First-principles data

SbO5P (space group C2/c), (110)-oriented surface, terminated by O over P
functional: r2SCAN
computed band gap at the surface: 1.81 eV

strontium ruthenium oxide (Sr3Ru2O9) (space group P-1), (110)-oriented surface, terminated by O over Sr2O4, O and 2 O
functional: r2SCAN
computed band gap at the surface: 0.00 eV

B2S2O9 (space group C2), (001)-oriented surface, terminated by O over SO
functional: r2SCAN+rVV10
computed band gap at the surface: 7.70 eV

gamma-Ca2SiO4 (space group Pnma), (100)-oriented surface, terminated by Ca over 2 O
functional: r2SCAN
computed band gap at the surface: 3.64 eV

PdKPS4 (space group P4_2/mnm), (112)-oriented surface, terminated by S over half a layer of P and 2 S
functional: r2SCAN+rVV10
computed band gap at the surface: 0.26 eV

strontium magnesium gallium nitride (SrMg2Ga2N4) (space group Cm), (010)-oriented surface, terminated by SrMg2Ga2N4 over SrMg2Ga2N4
functional: r2SCAN
computed band gap at the surface: 1.64 eV

defect chalcopyrite In2ZnSe4, (100)-oriented surface, terminated by Se over Se and ZnIn2
functional: r2SCAN+rVV10
computed band gap at the surface: 0.94 eV

Sr5Cu2O8 (space group I4/mmm), (110) surface, ending in half a plane of Sr over 4 O
functional: r2SCAN
remark: The ionisation energy lies outside the usual range, so it may be wrong
computed band gap at the surface: 0.53 eV

strontium zinc nitride (Sr2ZnN2) (space group I4/mmm), (001)-oriented surface, terminated by Sr over N
functional: r2SCAN
remark: The ionisation energy lies outside the usual range, so it may be wrong
computed band gap at the surface: 0.43 eV

MnGeO3 (space group C2/c), (110)-oriented surface, terminated by O over Mn
functional: r2SCAN+U
computed band gap at the surface: 1.64 eV

cobalt arsenide (CoAs2) (space group P2_1/c), (001)-oriented surface, terminated by As over As and Co
functional: r2SCAN
computed band gap at the surface: 0.00 eV

SrO2H2 (space group Pnma), (001)-oriented surface, terminated by OH over H, O and Sr
functional: r2SCAN
computed band gap at the surface: 3.99 eV

BaSrNF (space group R3m), (11-20) surface, ending in BaSrNF over BaSrNF
functional: r2SCAN
computed band gap at the surface: 0.96 eV

V2MgAg2BaO8 (space group P-3), (10-10)-oriented surface, terminated by AgO (out of AgVO2) over VO (out of AgVO2) and O
functional: r2SCAN
computed band gap at the surface: 3.26 eV

cobalt bromide (CoBr2) (space group P-3m1), (10-10)-oriented surface, terminated by Br over Co
functional: r2SCAN+U+rVV10
computed band gap at the surface: 2.35 eV

HfS3 (space group P21/m), (001) surface, ending in 2 S over Hf
functional: r2SCAN+rVV10
computed band gap at the surface: 1.42 eV

MgV4O10·4H2O (space group P-1), (010)-oriented surface, terminated by O over O and H
functional: r2SCAN+U
computed band gap at the surface: 1.42 eV

beta-CuAgPO4, (010)-oriented surface, terminated by AgCuO2 over O
functional: r2SCAN
computed band gap at the surface: 0.51 eV

barium nickel fluoride (BaNiF4) (space group Cmc2_1), (100)-oriented surface, terminated by BaNiF4 over BaNiF4
functional: r2SCAN+U
computed band gap at the surface: 4.38 eV

KClO3 (space group Pnma), (011)-oriented surface, terminated by O over K
functional: r2SCAN
computed band gap at the surface: 5.88 eV

Rb4CuSi2O7 (space group P-1), (10-1) surface, ending in Rb over Rb and 2 O
functional: r2SCAN
computed band gap at the surface: 1.57 eV

SrSnF6 (space group Fm-3m), (100) surface, ending in F over SrSnF4
functional: r2SCAN
computed band gap at the surface: 5.96 eV

CuNd3GeS7 (space group P6_3), (11-20)-oriented surface, terminated by Nd over NdS
functional: r2SCAN
remark: 4f levels left out
computed band gap at the surface: 0.95 eV

barium aluminum arsenide (Ba3AlAs3) (space group Cmce), (201)-oriented surface, terminated by Ba over As, Ba, As, Al, Ba, As and Ba
functional: r2SCAN+rVV10
computed band gap at the surface: 0.78 eV